Formula & Symmetry & System & Theory & Mean isomer shift δ with respect to CaSnO3 or SnO2 [mm/s] \\
\hline
Pd5Sn7 & I4mm & 119Sn Mössbauer spectrum & r2SCAN meta-GGA & 2.14 \\
Y3Au7Sn3 & P6_3/m & 119Sn Mössbauer spectrum & r2SCAN meta-GGA & 1.80 \\
BaSn2O3 & C2 & 119Sn Mössbauer spectrum & r2SCAN meta-GGA & 2.28 \\
Ga2Sn2S5 & Pna2_1 & 119Sn Mössbauer spectrum & r2SCAN meta-GGA & 3.48 \\
LuV6Sn6 & P6/mmm & 119Sn Mössbauer spectrum & r2SCAN meta-GGA & 1.78 \\
BeZnSn2As4 & I-4 & 119Sn Mössbauer spectrum & r2SCAN meta-GGA & 1.81 \\
Li2Sn5Cl12 & C2/m & 119Sn Mössbauer spectrum & r2SCAN+rVV10 & 4.20 \\
MgMn6Sn6 & P6/mmm & 119Sn Mössbauer spectrum & r2SCAN meta-GGA & 1.96 \\
BaIn7Sn5 & Imm2 & 119Sn Mössbauer spectrum & r2SCAN meta-GGA & 2.72 \\
Pd15InSn4 & P4/mmm & 119Sn Mössbauer spectrum & r2SCAN meta-GGA & 1.69 \\
NiPt2Sn4 & R-3m & 119Sn Mössbauer spectrum & r2SCAN meta-GGA & 1.91 \\
Sr6Pt11Sn12 & Ibam & 119Sn Mössbauer spectrum & r2SCAN meta-GGA & 1.79 \\
Ca2InSn3 & Cmmm & 119Sn Mössbauer spectrum & r2SCAN meta-GGA & 2.37 \\
SnAs2 & Pbam & 119Sn Mössbauer spectrum & r2SCAN+rVV10 & 1.91 \\
In2Sn3Br8 & C2/m & 119Sn Mössbauer spectrum & r2SCAN+rVV10 & 4.04 \\
Ca3AgSn2 & Pnma & 119Sn Mössbauer spectrum & r2SCAN meta-GGA & 1.92 \\
Ba2Au4AlSn3 & P-4m2 & 119Sn Mössbauer spectrum & r2SCAN meta-GGA & 1.96 \\
Li4Ni3Fe3Sn2O16 & Cm & 119Sn Mössbauer spectrum & r2SCAN meta-GGA & 0.23 \\
InSn3Te4 & P4/mmm & 119Sn Mössbauer spectrum & r2SCAN+rVV10 & 3.45 \\
Sn2B2O5 & P1 & 119Sn Mössbauer spectrum & r2SCAN meta-GGA & 3.36 \\
Ba2Au4GaSn3 & P-4m2 & 119Sn Mössbauer spectrum & r2SCAN meta-GGA & 2.00 \\
AuGaSn3 & C2/c & 119Sn Mössbauer spectrum & r2SCAN meta-GGA & 2.52 \\
Rh2PtSn2 & Cmc2_1 & 119Sn Mössbauer spectrum & r2SCAN meta-GGA & 1.51 \\
MgSn & Amm2 & 119Sn Mössbauer spectrum & r2SCAN meta-GGA & 2.55 \\